Computed values

According to r²SCAN+rVV10, a free-standing (001) slab of tetragonal (P42/nmc) Hf0.5Zr0.5O2 with 6 cation layers (bare 1×2 slab, Hf and Zr on alternating cation planes, indices based on a 3.6 × 3.6 × 5.2 Å unit cell) (remark: not checked against measurements) has an energy of the crystal that it was cut from relative to the bulk monoclinic (P21/c) phase of 94.5 meV per cation.
At the PBEsol on r²SCAN+rVV10 geometries level, a freestanding ZrO2 membrane with (111) faces and 5 cation layers, derived from the polar oIII polymorph (Pca2_1) (polarization along c, HCl adsorbed on both sides, 3 per side per 46 Å² surface cell) (remark: not checked against measurements) shows an energy of the crystal that it was cut from relative to the bulk monoclinic (P21/c) phase of 52.3 meV per cation.
At the LDA on r²SCAN+rVV10 geometries level, a free-standing (110) film of 2 cation layers cut from tetragonal (P42/nmc) HfO2 (indexed on a 3.6 × 3.6 × 5.2 Å cell, bare, held to its symmetry) (remark: not checked against measurements) shows an energy of the crystal that it was cut from relative to the bulk monoclinic (P21/c) phase of 114.6 meV per cation.